Simulation summary

At the r2SCAN meta-GGA level, Aurivillius-phase CaBi4Ti4O15 (Cmc21) shows a shear modulus of 59 GPa and a Young's modulus of 146 GPa.
According to r2SCAN+rVV10, Ca4AgAsSe2 (I4/mmm) has a shear modulus of 28 GPa and a Young's modulus of 69 GPa.
At the r2SCAN meta-GGA level, Hf9Si8N16 (P31m) shows a shear modulus of 90 GPa and a Young's modulus of 231 GPa.
According to DFT (PBEsol), NiHfO3 (R3c) has a shear modulus of 71 GPa and a Young's modulus of 189 GPa.
At the DFT (PBEsol) level, NiSi2 (Fm-3m) shows a shear modulus of 52 GPa and a Young's modulus of 141 GPa.
At the r2SCAN meta-GGA level, rock salt LaSb (Fm-3m) shows a shear modulus of 33 GPa and a Young's modulus of 82 GPa.
At the r2SCAN meta-GGA level, Pd3B (C2/m) shows a shear modulus of 29 GPa and a Young's modulus of 81 GPa.
At the r2SCAN meta-GGA level, Ga16BiAs15 (I-43m) shows a shear modulus of 46 GPa and a Young's modulus of 112 GPa.